Computed values

At the r2SCAN+rVV10 level, the Cu interstitial in stibnite Sb2S3 (Pnma) shows a nearest-neighbour Cu–S distance, charge state +3 of 2.29 Å, a nearest-neighbour Cu–S distance, charge state +1 of 2.22 Å, a nearest-neighbour Cu–S distance, charge state -1 of 2.20 Å and a nearest-neighbour Cu–S distance, charge state -3 of 2.22 Å. At the r2SCAN+rVV10 level, Cu on Hf's site in 1T-HfS2 (P-3m1) (remark: this charge state isn't settled) shows a nearest-neighbour Cu–S distance, charge state -1 of 2.46 Å and a Cu off-site displacement, q = -1 of 0.00 Å.